As measured, Pd1 Ti3 (Pm-3n) has a = 5.055 Å (A15).
Task: estimate the DFT-r2SCAN result for Pd1 Ti3 (Pm-3n).
Answer: a 5.041 Å

Task: estimate the DFT-r2SCAN result for tin substituting for magnesium in antifluorite Mg2Ge (1 out of 32).
Answer: a 6.393 Å, ⟨d_NN⟩ (dopant site, 4-fold coordination) 2.878 Å and per-atom volume change ΔV/V_0 1.254 %

Q: What does DFT-r2SCAN give for Bi substituting for Sb in CsSnSb (P63mc) (1 in 8)?
A: The a is 4.529 Å, the lattice parameter c is 14.27 Å, the ⟨d_NN⟩ (dopant site, 3-fold coordination) is 3.010 Å and the per-atom volume change ΔV/V_0 is 0.621 %.

Task: estimate the r2SCAN+D3(BJ) result for germanium substituting for gallium (4-fold site) in Ga2 Se3 (C2/m) (1 out of 12).
Answer: a 13.54 Å, b-axis lattice constant 3.683 Å, lattice parameter c 10.14 Å, ⟨d_NN⟩ (dopant site, 4-fold coordination) 2.553 Å and per-atom volume change ΔV/V_0 -0.077 %